## Ag5Cu3 in #123
r2SCAN results
density of states within about 0.2 eV of the Fermi energy: 0.265 states/eV per atom

## Cr2Mn3Al in #123, P = 10 GPa
PBEsol results
density of states within about 0.2 eV of the Fermi energy: 0.674 states/eV per atom